Simulation summary

Task: estimate the PET-OMAD-S (machine-learned potential) result for PbGe [F-43m].
Answer: G_VRH 10.57 GPa, Young's modulus (Voigt–Reuss–Hill average) 29.08 GPa, elastic tensor component C11 45.65 GPa, elastic tensor component C12 35.62 GPa and elastic tensor component C44 17.33 GPa

Q: What does PET-OMat-S (machine-learned potential) give for monoclinic Ga3Al3As2Sb4 [Cm]?
A: The G_VRH is 30.35 GPa, the Young's modulus (Voigt–Reuss–Hill average) is 75.83 GPa, the Poisson's ratio from the Hill-averaged bulk and shear moduli is 0.249, the Vickers hardness predicted by an empirical model is 4.582 GPa, the polycrystalline longitudinal elastic wave velocity vl is 4.440 km s⁻¹ and the transverse elastic wave velocity in the polycrystal is 2.565 km s⁻¹.

Q: What does MACE-MPA-0 (machine-learned potential) give for Ba2TiNbO6 [P4/mmm]?
A: The G_VRH is 87.56 GPa, the Young's modulus (Voigt–Reuss–Hill average) is 221.7 GPa, the elastic tensor component C11 is 285.7 GPa, the elastic tensor component C12 is 96.84 GPa, the elastic tensor component C13 is 98.69 GPa and the elastic tensor component C33 is 263.1 GPa.

Task: estimate the GFN1-xTB (tight binding) result for rock-salt GaAs [Fm-3m].
Answer: G_VRH 22.80 GPa, Young's modulus (Voigt–Reuss–Hill average) 61.52 GPa, E − EZB 212.7 meV/atom, Poisson's ratio from the Hill-averaged bulk and shear moduli 0.349, polycrystalline longitudinal elastic wave velocity vl 4.015 km s⁻¹ and transverse elastic wave velocity in the polycrystal 1.933 km s⁻¹
Experiment gives GaAs (F-43m) a shear modulus of 48.7 GPa, a Young's modulus of 124 GPa, a Poisson's ratio of 0.24, a longitudinal speed of sound of 5.24 km/s and a transverse speed of sound of 3.35 km/s (300 K).

Q: What does GGA-PBEsol give for SrPbSn2O6 [Pmm2]?
A: The G_VRH is 78.42 GPa, the Young's modulus (Voigt–Reuss–Hill average) is 199.2 GPa, the Poisson's ratio from the Hill-averaged bulk and shear moduli is 0.270, the polycrystalline longitudinal elastic wave velocity vl is 5.705 km s⁻¹ and the transverse elastic wave velocity in the polycrystal is 3.201 km s⁻¹.

Task: estimate the GGA-PBEsol result for cubic Li2PdAl [F-43m].
Answer: G_VRH 34.27 GPa, Young's modulus (Voigt–Reuss–Hill average) 89.08 GPa, elastic tensor component C11 96.47 GPa, elastic tensor component C12 62.97 GPa, elastic tensor component C44 55.12 GPa and Poisson's ratio from the Hill-averaged bulk and shear moduli 0.300

Q: What does GFN1-xTB (tight binding) give for trigonal ordered Ga0.5Al0.5As [P3m1]?
A: The G_VRH is 29.42 GPa, the Young's modulus (Voigt–Reuss–Hill average) is 76.10 GPa, the elastic tensor component C11 is 104.7 GPa, the elastic tensor component C12 is 46.45 GPa, the elastic tensor component C13 is 31.66 GPa and the elastic tensor component C33 is 123.9 GPa.

Q: What does GGA-PBEsol give for rhombohedral MgBeSe2 [R-3m]?
A: The G_VRH is 40.70 GPa, the Young's modulus (Voigt–Reuss–Hill average) is 104.1 GPa, the elastic tensor component C11 is 129.6 GPa, the elastic tensor component C12 is 62.66 GPa and the elastic tensor component C13 is 38.77 GPa.